DFT results

C16H12FeN6S4 (P21/c) / r2SCAN+rVV10 / NN N–H separation: 1.03 Å / NN C–H separation: 1.08 Å / NN C–N separation: 1.17 Å / NN C–C separation: 1.36 Å / NN C–S separation: 1.62 Å / NN Fe–N separation: 2.06 Å
TaNbCo₆ (Pmm2, #25) / DFT (r2SCAN) / NN Co–Co separation: 2.40 Å / NN Nb–Co separation: 2.54 Å / NN Ta–Co separation: 2.54 Å
Mg₂InGa₂ (P4/mbm, #127) / DFT (r2SCAN) / NN Ga–Ga separation: 2.62 Å / NN Mg–Ga separation: 2.78 Å / NN In–In separation: 3.18 Å
SrAu₄Zn (C2/m, #12) / DFT (r2SCAN) / NN Au–Zn separation: 2.53 Å / NN Sr–Au separation: 3.16 Å
VIr (Cmmm, #65) / DFT (r2SCAN) / NN V–Ir separation: 2.54 Å / NN V–V separation: 2.59 Å
BaTi₁₂S₁₆ (Cm, #8) / DFT (r2SCAN) / NN Ti–S separation: 2.42 Å / NN Ba–S separation: 3.19 Å
RbNaY₂Cl₈ (P2/m, #10) / r2SCAN+rVV10 / NN Y–Cl separation: 2.57 Å / NN Na–Cl separation: 2.76 Å / NN Rb–Cl separation: 3.08 Å
RbKHgO (Imm2, #44) / r2SCAN+rVV10 / NN Hg–O separation: 2.26 Å / NN K–O separation: 2.60 Å / NN Rb–O separation: 2.99 Å
Ti6MoRu5 (Immm) / DFT (r2SCAN) / NN Ti–Ru separation: 2.64 Å / NN Ti–Mo separation: 2.66 Å
TlPuBr₄ (C2/m, #12) / r2SCAN+rVV10 / NN Pu–Br separation: 2.82 Å / NN Tl–Br separation: 3.31 Å
Ca₂PtZn₂ (C2/c, #15) / DFT (r2SCAN) / NN Pt–Zn separation: 2.55 Å / NN Ca–Zn separation: 3.05 Å
CaNiRuGa₂ (I4̄m2, #119) / DFT (r2SCAN) / NN Ni–Ga separation: 2.40 Å / NN Ru–Ga separation: 2.40 Å / NN Ca–Ga separation: 3.23 Å
RhSiTe (P2₁/c, #14) / DFT (r2SCAN) / NN Rh–Si separation: 2.37 Å / NN Si–Te separation: 2.66 Å
C₄H₅N₃O₄S (P2₁/c, #14) / r2SCAN+rVV10 / NN H–O separation: 0.99 Å / NN H–N separation: 1.02 Å / NN C–H separation: 1.08 Å / NN C–O separation: 1.21 Å / NN C–N separation: 1.29 Å / NN C–S separation: 1.73 Å
Eu₃Re₂O₁₀ (C2/m, #12) / DFT (r2SCAN) / NN Re–O separation: 1.83 Å / NN Eu–O separation: 2.35 Å
K₂CaZnP₂ (Ibam, #72) / r2SCAN+rVV10 / NN Zn–P separation: 2.54 Å / NN Ca–P separation: 2.80 Å / NN K–P separation: 3.16 Å
Mn₂O₂(CN₂) (C2/m, #12) / DFT (r2SCAN) / NN C–N separation: 1.22 Å / NN Mn–O separation: 1.83 Å
C₁₃H₁₆ClCuN₃O₃ (P1̄, #2) / r2SCAN+rVV10 / NN H–O separation: 0.97 Å / NN N–H separation: 1.03 Å / NN H–C separation: 1.08 Å / NN C–O separation: 1.27 Å / NN N–C separation: 1.34 Å / NN N–Cu separation: 1.95 Å
LaNiHf₂N₄ (Cmcm, #63) / DFT (r2SCAN) / NN Ni–N separation: 1.95 Å / NN Hf–N separation: 2.13 Å / NN La–N separation: 2.45 Å
Sr₂ZrTe₄ (Pbam, #55) / r2SCAN+rVV10 / NN Zr–Te separation: 2.88 Å / NN Sr–Te separation: 3.24 Å
Sc₂Ir₆P (Fm3̄m, #225) / DFT (r2SCAN) / NN Ir–P separation: 2.20 Å / NN Sc–Ir separation: 2.91 Å
C12H13NO3 (P21) / r2SCAN+rVV10 / NN C–H separation: 1.08 Å / NN C–O separation: 1.21 Å / NN C–N separation: 1.34 Å / NN C–C separation: 1.39 Å
Ba3ZnU2O9 (P-3m1) / r2SCAN+U / NN U–O separation: 2.10 Å / NN Zn–O separation: 2.14 Å / NN Ba–O separation: 2.93 Å
Sc6Co2Cu (Immm) / DFT (r2SCAN) / NN Co–Co separation: 2.19 Å / NN Sc–Co separation: 2.50 Å / NN Sc–Cu separation: 2.79 Å